DFT results

RhPt2Ga2 in P-3m1; DFT-PBEsol (remark: without LO-TO splitting); highest-frequency Γ mode without LO–TO splitting: 233 cm-1
CoPt in I41/amd; DFT-PBEsol (remark: without LO-TO splitting); highest-frequency Γ mode without LO–TO splitting: 202 cm-1
ordered PbS<sub>0.75</sub>Se<sub>0.25</sub> in #59; PET-OMat-S (machine-learned potential) (remark: without LO-TO splitting); highest-frequency Γ mode without LO–TO splitting: 216 cm-1
Sc4FeTe in C2/c; DFT-PBEsol (remark: without LO-TO splitting); highest-frequency Γ mode without LO–TO splitting: 276 cm-1
FeIr<sub>4</sub>Zn in #123; DFT-PBEsol (remark: not the ground state; without LO-TO splitting); highest-frequency Γ mode without LO–TO splitting: 250 cm-1
TiPt<sub>2</sub>Cu in #123; DFT-PBEsol (remark: without LO-TO splitting); highest-frequency Γ mode without LO–TO splitting: 264 cm-1
VMo4 in C2/m; MACE-MPA-0 (machine-learned potential) (remark: without LO-TO splitting); highest-frequency Γ mode without LO–TO splitting: 246 cm-1
Nb<sub>2</sub>TiVO<sub>8</sub> in #44; DFT-PBEsol (remark: without LO-TO splitting); highest-frequency Γ mode without LO–TO splitting: 718 cm-1